Pt₇Ge₃Si (P6̄m2) / HSE06 / formation energy from the elements -0.44 eV/atom
Na2YScTe4 (P2/m) / HSE06 / formation energy from the elements -1.47 eV/atom
bismuth antimonate (Cmc2₁) / PBEsol / formation energy from the elements -1.44 eV/atom
Ba₅Hf₄S₁₃ (I4/mmm) / MACE-MPA-0 (machine-learned potential) / formation energy from the elements -1.86 eV/atom
In₄N₃P (Cc) / MS0 / formation energy from the elements 0.12 eV/atom
TiAlRu (Pmma) / r2SCAN+D3(BJ)-ATM / formation energy from the elements -0.51 eV/atom
CdAl₇ (Fm3̄m) / GAM / formation energy from the elements 0.14 eV/atom
SrCaNI (P-6m2) / PET-OMat-S (machine-learned potential) / formation energy from the elements -1.20 eV/atom
Co₅PtAl₆ (Cmmm) / r2SCAN / formation energy from the elements -0.65 eV/atom
HfZrB (P2₁/m), P21/m order with 64% unlike pairs / r2SCAN / formation energy from the elements -0.51 eV/atom
Ir₄AuSn₅ (P4/mmm) / BEEF-vdW (remark: doubtful: it includes the strain energy of another functional's geometry) / formation energy from the elements 0.10 eV/atom
Pd₃Sb₂S₈ (P3̄m1) / rVV10 / formation energy from the elements -0.22 eV/atom